Simulation summary

Formula & Space group & System & Functional & Remark & Result \\
\hline
Cr1 Pd1 Se4 & No. 10 & AFM stacking of FM (001) layers & r²SCAN+rVV10 & - & electronic DOS in a window of about ±0.4 eV centered on the Fermi energy 0.406 states/eV per atom; maximum site-projected spin moment 2.949 μB \\
Cs2 Cu2 Hf1 Se4 & No. 5 & - & PBEsol & doubtful: it relaxed to a cell whose proportions differ from the given one's by over 8% & average volume per atom 27.4 A^3/atom \\
N1 Ni1 S1 Sc1 & No. 123 & - & PBEsol+DMFT & - & maximum long-time d-shell magnetic moment in the paramagnetic phase 0.218 μB; max. d-shell μ_inst 1.083 μB; quasiparticle mass renormalization 1.540 \\
Cl1 H1 O1 Sr1 & No. 156 & - & r2SCAN & - & computed bandgap energy 5.44 eV \\
ordered Mo0.5W0.5C & No. 187 & - & r2SCAN & - & average volume per atom 10.4 A^3/atom \\
Al1 Ga2 Lu1 Ni4 & No. 166 & -1% biaxial strain parallel to (10-10) & r2SCAN & - & average volume per atom 13.6 A^3/atom \\
Cd3LaZr2 & P4/mmm & - & PBEsol & - & heat of formation -0.18 eV per atom \\
Fe1 Ir1 Ti1 Zn1 & No. 216 & AFM ↑↑↓↓ & HSE06 & doubtful & energy difference E − E(ferromagnetic start) -257.5 meV per Fe atom \\